Calculated properties

| compound | case | method | remark | result |
|---|---|---|---|---|
| Cl adatom on Si-terminated IrSi(011) (axes b < a < c) at an F precoverage of 12.7 nm⁻² | surface cell area 1.57 nm² | rev-vdW-DF2 | this method missed its lab check on clean surfaces; the surface itself rearranges; the layer rearranges into a lower form than its reference; an adsorbed state may be short-lived; the search may have missed a lower arrangement of the layer; may include a further rebuilding of the surface; the layer is metastable | adsorption energy (negative if bound) -2.13 eV; change in adsorption energy from the clean surface (positive if weaker) 1.51 eV |
| Al(CH3CH(CH2)CH3)2(EtCp) adsorbed on Al-terminated Ni2Al3(10-11) | - | rev-vdW-DF2 | this method missed its lab check; an adsorbate's ring lies on the surface, and has nearly left its metal | adsorption energy (negative if bound) -2.16 eV; formation energy (against Al(s), CH4(g) and H2(g)) 9.89 eV |
| Ir(acac)3 adsorbed on Ir(111) precovered with 3.7 NH per nm² | 1.61 nm² cell, acac: acetylacetonate | RPBE//rev-vdW-DF2 | the same calculation in rev-vdW-DF2 missed its lab check on clean surfaces; the layer has a lower arrangement that the search missed; the search may have missed a lower arrangement of the layer | adsorption energy (negative if bound) 2.76 eV; change in adsorption energy from the clean surface (positive if weaker) 1.23 eV |
| H₂ on Al-terminated Al₃Ta(110) with 6.5 I atoms per nm² preadsorbed | surface cell area 1.4 nm² | optB88-vdW//rev-vdW-DF2 | the same calculation in rev-vdW-DF2 missed its lab check on clean surfaces; the layer has a lower arrangement that the search missed | adsorption energy (negative if bound) -0.07 eV; change in adsorption energy from the clean surface (positive if weaker) 0.00 eV |
| C₂H₆ on Si(100)-(2×1) where every dimer carries one NH₂ on one atom and one H on the other, the NH₂ always on the same side of the row | molecularly adsorbed at 0.85 per nm² | rev-vdW-DF2//r²SCAN+rVV10 | not checked against measurements | adsorption energy (negative if bound) -0.21 eV |
| atomic I adsorbed on Ru(0001) precovered with 4.9 I per nm² | 1.02 nm² cell | r²SCAN+rVV10//rev-vdW-DF2 | the same calculation in rev-vdW-DF2 missed its lab check on clean surfaces | adsorption energy (negative if bound) -2.74 eV; change in adsorption energy from the clean surface (positive if weaker) 1.16 eV |
| Ru(EtCp)2 adsorbed on hydroxylated monoclinic HfO2(001), with 7.6 bridging OH per nm² | coverage 0.95 per nm², intact | RPBE-D3//r²SCAN+rVV10 | not checked against measurements | adsorption energy (negative if bound) -1.10 eV |
| SiH2I2 adsorbed on Si-terminated NiSi2(111) precovered with 8.7 Cl per nm² | 1.15 nm² cell | optB88-vdW//rev-vdW-DF2 | the same calculation in rev-vdW-DF2 missed its lab check on clean surfaces; the surface itself rearranges | adsorption energy (negative if bound) -0.51 eV; change in adsorption energy from the clean surface (positive if weaker) 0.14 eV |
| Si₃H₈ adsorbate on a tetragonal MoSi₂(112) slab with Si termination and a pre-existing I adlayer of 5.6 atoms nm⁻² | surface cell area 1.24 nm² | r²SCAN+rVV10//rev-vdW-DF2 | the same calculation in rev-vdW-DF2 missed its lab check on clean surfaces; the surface itself rearranges; the search may have missed a lower arrangement of the layer | adsorption energy (negative if bound) -0.46 eV; change in adsorption energy from the clean surface (positive if weaker) 0.07 eV |
| CH3NCH2 adsorbed on Si-terminated Mo3Si(110) precovered with 11.8 O per nm² | 1.35 nm² cell | RPBE//rev-vdW-DF2 | the same calculation in rev-vdW-DF2 missed its lab check on clean surfaces; the surface itself rearranges; the layer rearranges into a higher form than its reference, and a lower one may exist; the layer has a lower arrangement that the search missed | adsorption energy (negative if bound) -1.24 eV |
| SiI₃CH₂CHCH₂ on the mixed cobalt/silicon-terminated CoSi₂ (110) surface | - | optB88-vdW//rev-vdW-DF2 | the same calculation in rev-vdW-DF2 missed its lab check | adsorption energy (negative if bound) -1.83 eV; formation energy (against CH4(g), SiH4(g), HI(g) and H2(g)) -1.12 eV |
| SiH2I2 adsorbed on Ni/Si-terminated NiSi(111) precovered with 1.9 Me-amd per nm² | 1.54 nm² cell, Me-amd: N,N'-dimethylacetamidinate | r²SCAN+rVV10//rev-vdW-DF2 | the same calculation in rev-vdW-DF2 missed its lab check on clean surfaces; a pose with a barely broken bond is lower; an adsorbed state may be short-lived; it may split as it lands; the search may have missed a lower arrangement of the layer | adsorption energy (negative if bound) -0.65 eV |
| N2O adsorbed on GaN(0001), with NH2 on three in four of the top Ga atoms and NH3 on the rest | coverage 0.95 per nm², intact | HSE06-D3//r²SCAN+rVV10 | not checked against measurements; the slab has an unscreened polarization field | adsorption energy (negative if bound) -0.19 eV |
| HCl adsorbed on Si-terminated NbSi2(10-12) precovered with 13.7 O per nm² | 1.53 nm² cell | RPBE//rev-vdW-DF2 | the same calculation in rev-vdW-DF2 missed its lab check on clean surfaces; the surface itself rearranges; the layer rearranges into a lower form than its reference; an adsorbed state may be short-lived; only a state on top of the layer, and a chemisorbed one may have been missed; may include a further rebuilding of the surface | adsorption energy (negative if bound) 0.00 eV |
| pyridine adsorbate on a bare Cu(110) slab | molecularly adsorbed at 0.93 per nm² | r²SCAN+rVV10 | this method missed its lab check | adsorption energy (negative if bound) -1.40 eV |
| Al(CH3)3 adsorbed on Al-terminated θ-CuAl2(001) precovered with 2.2 Me-amd per nm² | 1.83 nm² cell, Me-amd: N,N'-dimethylacetamidinate | r²SCAN+rVV10//rev-vdW-DF2 | the same calculation in rev-vdW-DF2 missed its lab check on clean surfaces; the layer has a lower arrangement that the search missed | adsorption energy (negative if bound) -1.25 eV |
| SiF₂* on Si-terminated HfSi(210) (cell axes b < c < a) | - | r²SCAN+rVV10//rev-vdW-DF2 | the same calculation in rev-vdW-DF2 missed its lab check | adsorption energy (negative if bound) -2.23 eV; formation energy (against HF(g), SiH4(g) and H2(g)) -3.09 eV |
| H2O adsorbed on Rh(111) precovered with 1.9 acac per nm² | 1.57 nm² cell, acac: acetylacetonate | RPBE//rev-vdW-DF2 | the same calculation in rev-vdW-DF2 missed its lab check on clean surfaces | adsorption energy (negative if bound) -0.19 eV |
| adsorbed CH₂CCH₂ on the Ni-terminated δ-phase Ni₂Si(100) slab (lattice parameters b < a < c) with a preadsorbed Si coverage of 7.6 nm⁻² | surface cell area 1.05 nm² | RPBE//rev-vdW-DF2 | the same calculation in rev-vdW-DF2 missed its lab check on clean surfaces | adsorption energy (negative if bound) -1.08 eV; change in adsorption energy from the clean surface (positive if weaker) -0.20 eV |
| CH₄(ads) on clean Nb(110) | molecularly adsorbed at 0.81 per nm² | rev-vdW-DF2 | the same calculation in r2SCAN+rVV10 missed its lab check | adsorption energy (negative if bound) -0.11 eV |
| Al(iPr-amd)Cl2 adsorbed on Al/Cu-terminated η2-CuAl(001) (axes b < c < a) | iPr-amd: N,N'-diisopropylacetamidinate | optB88-vdW//rev-vdW-DF2 | the same calculation in rev-vdW-DF2 missed its lab check | adsorption energy (negative if bound) -1.84 eV; formation energy (against Al(s), CH4(g), NH3(g), HCl(g) and H2(g)) 0.80 eV |
| Ta(NtBu)(NEt2)3 adsorbed on bare In0.5Ga0.5As(110) | molecularly adsorbed at 0.51 per nm² | r²SCAN+rVV10 | this method missed its lab check; the alloy is an ordered stand-in | adsorption energy (negative if bound) -1.53 eV |
| NH₂ on alpha-Al₂O₃(11̄02) bearing 4.1 singly coordinated OH and 4.1 bridging OH per nm² | molecularly adsorbed at 0.82 per nm² | HSE06-D3//r²SCAN+rVV10 | not checked against measurements | adsorption energy (negative if bound) -1.65 eV |
| SiH3CH3 adsorbed on Si-terminated MnP-type RhSi(011) (axes b < a < c) precovered with 4.4 PF3 per nm² | surface cell area 1.58 nm² | r²SCAN+rVV10//rev-vdW-DF2 | the same calculation in rev-vdW-DF2 missed its lab check on clean surfaces | adsorption energy (negative if bound) -0.32 eV |
| Ni(iPr-amd)2 adsorbed on Al-terminated NiAl(100) | iPr-amd: N,N'-diisopropylacetamidinate | optB88-vdW//rev-vdW-DF2 | the same calculation in rev-vdW-DF2 missed its lab check; an adsorbed state has a lower form, perhaps behind a barrier; some starts fell apart, so it may be short-lived | adsorption energy (negative if bound) -1.41 eV; formation energy (against Ni(s), CH4(g), NH3(g) and H2(g)) 13.26 eV |
| Al(CH3CH(CH2)CH3)3 adsorbed on Al/Sc-terminated Al3Sc(111) precovered with 15.3 Al per nm² | surface cell area 2.03 nm² | RPBE//rev-vdW-DF2 | the same calculation in rev-vdW-DF2 missed its lab check on clean surfaces; the surface itself rearranges; an adsorbed state may be short-lived | adsorption energy (negative if bound) 0.27 eV; change in adsorption energy from the clean surface (positive if weaker) -0.10 eV |
| CO₂(ads) on clean Al(111) | molecularly adsorbed at 0.91 per nm² | vdW-DF2 | the same calculation in r2SCAN+rVV10 missed its lab check; the slab relaxes otherwise than in r2SCAN+rVV10; at best metastable, as a reacted form is lower in r2SCAN+rVV10 | adsorption energy (negative if bound) -0.73 eV |
| adsorbed SiH₂Cl₂ on the silicon-terminated (111) surface of C54-phase TiSi₂ already bearing 15.4 fluorine adatoms per square nanometer | surface cell area 1.36 nm² | rev-vdW-DF2 | this method missed its lab check on clean surfaces; the surface itself rearranges; the layer rearranges into a lower form than its reference; may include a further rebuilding of the surface | adsorption energy (negative if bound) -0.35 eV |
| MeOH adsorbed on bare β-Si3N4(10-10) | molecularly adsorbed at 0.76 per nm² | ωB97M-V//r²SCAN+rVV10 | not checked against measurements | adsorption energy (negative if bound) -1.96 eV |
| SiH₂Cl₂(ads) on (Co,Si)-terminated CoSi(100) (Si precoverage = 13.7 atoms/nm²) | surface cell area 1.17 nm² | optB88-vdW//rev-vdW-DF2 | the same calculation in rev-vdW-DF2 missed its lab check on clean surfaces | adsorption energy (negative if bound) -0.50 eV |
| WF6 adsorbed on hydroxylated MgO(111), with 13.1 bridging OH per nm² | coverage 1.09 per nm², intact | r²SCAN+rVV10 | not checked against measurements; at best metastable, as a reacted form is lower in r2SCAN+rVV10; a bond of the surface opens | adsorption energy (negative if bound) -1.89 eV |
| Hf(NMe2)4 adsorbed on bare monoclinic ZrO2(001) | molecularly adsorbed at 0.93 per nm² | rev-vdW-DF2//r²SCAN+rVV10 | not checked against measurements; partly dissociated, with a bond stretched by over 18%; the clean slab may have lower forms | adsorption energy (negative if bound) -4.03 eV |